First-principles data

| Formula | Case | Theory | Remark | Result |
|---|---|---|---|---|
| clean AlAs (110) facet | reaction Te (adatom) + As (top layer) → Te (top layer) + As (adatom) (an adatom's exchange into the top layer), 1.36 nm² cell | rev-vdW-DF2//r2SCAN+rVV10 | not checked against measurements; a spin crossing wasn't calculated; its electronic state is in doubt | energy barrier 1.23 eV; reverse activation energy 1.20 eV |
| B- and P-doped silica glass with B:P:Si = 3:2:14 (simulated as Si28B6P4O75) | reaction Si-O + NH3 → Si-NH2 + H-O of one molecule with one Si-O bond, at one 1.65 Å bond picked for a low product, with the attacked Si bonded to 4 O, and the leaving O to 1 P and 1 Si at an angle of 137° to the bond | r2SCAN+rVV10 | not checked against measurements; the glass is a bond-switching model | energy of the pre-reaction complex relative to the gas-phase molecule and the bare glass -0.31 eV |